Calculated properties

Compound & Space group & Case & Method & E$_{surf}$ [J m⁻²] \\
\hline
Fe$_{5}$Ir (130) surface & Cmmm & - & r2SCAN meta-GGA & 2.65 \\
Ca$_{23}$Hf$_{4}$MgO$_{32}$ (110) surface & Cmmm & - & r2SCAN meta-GGA & 0.83 \\
CuNi$_{6}$Zr$_{2}$ (010) surface & C2/m & spin-restricted & r2SCAN meta-GGA & 2.35 \\
AsN$_{3}$Zn$_{2}$ (010) surface & Cmc2$_{1}$ & - & r2SCAN meta-GGA & 1.41 \\
MgO$_{3}$V (01-12) surface & R-3 & - & r2SCAN meta-GGA & 1.16 \\
Cu$_{3}$PdZr$_{4}$ (100) surface & Pmm2 & - & r2SCAN meta-GGA & 1.78 \\
CaAg2Al3 & P6/mmm & (30-31) surface & r2SCAN meta-GGA & 1.10 \\
Li$_{2}$SiTe$_{3}$ (021) surface & Cc & - & r2SCAN meta-GGA & 0.29 \\